* Na2Li2B2O5 (P1): GGA-PBE (remark: doubtful) hole eff. mass (directional harmonic avg.) 3.578 m_0
* Hf2Ge3SiN8 (Pm): GGA-PBE (remark: doubtful) hole eff. mass (directional harmonic avg.) 1.611 m_0
* HfTiZr2O8 (P1): r2SCAN meta-GGA (remark: doubtful) hole eff. mass (directional harmonic avg.) 2.551 m_0
* Ba4F4BrClI2 (I4mm): PW91 (remark: doubtful) hole eff. mass (directional harmonic avg.) 1.158 m_0
* PbBr2 (Pnma): DFT-LDA hole eff. mass (directional harmonic avg.) 1.065 m_0
* MgCd2Cl6 (P-31m): WC+SOC (remark: doubtful) hole eff. mass (directional harmonic avg.) 1.378 m_0
* Sc2BiO4Br (P4/mmm): r2SCAN meta-GGA hole eff. mass (directional harmonic avg.) 1.272 m_0
* NaScSTe (R3m): GGA-PBEsol hole eff. mass (directional harmonic avg.) 0.309 m_0, isotropic shear modulus μ (Hill approximation) 28.57 GPa, E_VRH 70.82 GPa, elastic stiffness coefficient c11 97.47 GPa, elastic stiffness coefficient c12 26.46 GPa
* LaY3Al4O12 (Im-3m): GGA-PBE hole eff. mass (directional harmonic avg.) 0.789 m_0
* ordered In0.5Ga0.5S (R3m), ultrathin sheet, 3 layers thick: PBE+D3(BJ) hole eff. mass (directional harmonic avg.) 3.104 m_0
* In2AlGaSb4 (I-4): GGA-PBEsol (remark: doubtful: the gap is so narrow that the bands may be inverted) hole eff. mass (directional harmonic avg.) 0.043 m_0
* ε-InSe, ultrathin sheet, 2 layers thick: PBE+D3(BJ) (remark: doubtful) hole eff. mass (directional harmonic avg.) 2.265 m_0
* Mo2TeS3 (Cm): DFT-LDA hole eff. mass (directional harmonic avg.) 0.882 m_0
* ScInAl2O6 (R3): r2SCAN meta-GGA hole eff. mass (directional harmonic avg.) 2.014 m_0, isotropic shear modulus μ (Hill approximation) 108.2 GPa, E_VRH 273.5 GPa, highest phonon frequency at q = 0 for the cell used in the calculation 707.1 1/cm, formation energy referenced to the R3c phases of ScAlO3 and InAlO3 4.056 meV per atom, VRH Poisson's ratio 0.264
* Mg2Zn2SnSiO8 (Imm2): vdW-DF-cx (remark: doubtful) hole eff. mass (directional harmonic avg.) 1.368 m_0
* jadeite (NaAlSi2O6) (C2/c): GGA-PBEsol hole eff. mass (directional harmonic avg.) 2.574 m_0